Computed values

r²SCAN gives Co4HfNbSi4 (Cmmm) an average distance d_avg from Nb to the 16 nearest atoms of 2.923 Å.